We ran GW (G0W0 from r2SCAN) on BiGa2Al(BO3)4 (space group C2) and found that its calculated Eg^dir is 6.56 eV, its Z_VBM is 0.80, its quasiparticle weight at the conduction band minimum is 0.84, its bandgap calculated with spin–orbit coupling (SOC) is 5.36 eV and its calculated Eg^dir (with SOC) is 5.44 eV.
We ran r²SCAN on Rb2UOs3O12 (space group #5) and found that its cell volume per atom is 15.4 Å3/atom.
We ran r2SCAN+rVV10 shifted to the HSE06 gap on SrCaMgBi2 (space group #36) and found that its refractive index na at 589 nm is 4.55, its nb(589 nm) is 4.61 and its RI at 589 nm (along c) is 4.14.
We ran r2SCAN+U on MnTiO3 (space group #2) and found that its hole effective mass at 15° from the normal to the ac plane is 2.0 m_0, its effective mass of holes in a direction inclined at 26° to [1−1−1] is 9.1 m_0 and its effective mass of holes in a direction inclined at 15° to [101] is 16 m_0.
We ran r²SCAN on Y2Pt4Ge3Si (space group #115) and found that its average partial charge on yttrium by Bader partitioning is 1.82 e, its average partial charge on platinum by Bader partitioning is -1.36 e, its average partial charge on germanium by Bader partitioning is 0.31 e and its average partial charge on silicon by Bader partitioning is 0.90 e.
When Sn-119 Mossbauer data on AgSnAsSe3 (space group #11) is calculated with r2SCAN+rVV10, the Sn isomer shift δ (vs. CaSnO3 or SnO2) is 3.56 mm/s, the Sn quadrupole splitting is -0.82 mm/s, the electric field gradient Vzz at Sn is 9.86 ×10²¹ V/m² and the tin electric field gradient (EFG) asymmetry parameter is 0.21.
We ran r2SCAN+SOC on Na2SrZn2S4 (space group C2/m) and found that its energy separation of the spin-split valence bands is 0.00 meV, its valence-band linear Rashba/Dresselhaus spin-splitting coefficient is 0.00 eV Å, its conduction-band spin splitting is 0.00 meV and its CB spin-splitting coefficient α is 0.00 eV Å.
When KPtIO6 (space group P312) is calculated with r²SCAN, the calculated Eg^dir (with SOC) is 2.42 eV.
We ran r²SCAN on YSiF7 (space group P21/c) and found that its shear modulus is 46.4 GPa, its E is 114 GPa, its Poisson's ratio (μ) is 0.23, its theoretical density is 3.79 g/cm³, its incompressibility K is 69.0 GPa and its elastic anisotropy (universal index) is 1.4.
We ran r2SCAN+U on Sr2NiO3F (space group #107) and found that its μ_0M_s is 0.13 T and its P(EF) is 100 %.
When Li2CuCdF6 (space group C2/c) is calculated with r2SCAN+U, the E_VBM − E_VBM(opposite spin) is 0.51 eV and the fully spin-polarised energy range at the bottom of the conduction band is 1.19 eV.
When Sc2AuAl2 (space group P4/mbm) is calculated with r²SCAN, the absorption cross section per unit volume of a small sphere in water from 400 to 700 nm is 15 μm²/μm³ and the absorption cross section per unit volume of a small sphere in water from 700 to 1350 nm is 7.3 μm²/μm³.